First-principles data

hybrid DFT (HSE06) run on Cu4AgCo [No. 99] finished: mean density of states in a window of roughly ±0.2 eV centred on EF = 0.292 states/eV per atom, DOS spin polarization near EF = -25.43 %
hybrid DFT (HSE06) run on ZrTeHI, Te-site Se in a sheet, 1 of 9 replaced (remark: doubtful) finished: electron affinity = 2.4 eV
BEEF-vdW run on scheelite-type VYO4, O-site H, 6.25% H-doped finished: cell spin magnetic moment = 0.999 μB, maximum spin magnetic moment on a single atom = 0.880 μB
vdW-DF3-opt2 run on Y5Cu4Al [P4/mmm], (110) surface, 9.7 Å film (remark: doubtful: it includes the strain energy of another functional's geometry) finished: E_surf = 1.3 J/m²